Calculated properties

| compound | system | method | remark | kinetic energy of the atoms that stay (at the run's end, after 576 fs) [eV] | gain in potential energy (at the run's end, after 576 fs) [eV] | energy carried off by the damping that stands for the surrounding solid (at the run's end, after 576 fs) [eV] |
|---|---|---|---|---|---|---|
| Cl/Si(100) at a coverage of 10.2 atoms/nm² (starting from the clean p(2×2) buckled-dimer surface) | one impact of a neutral 25 eV Ar atom, incident along the normal, aimed at a point 0.1 Å from the highest Si atom, on a line that passes 1.85 Å from Cl 1.0 Å above the top and 0.10 Å from Si at the top, slab at 0 K | r²SCAN molecular dynamics | one trajectory, not a mean | 5.60 | 8.53 | 8.01 |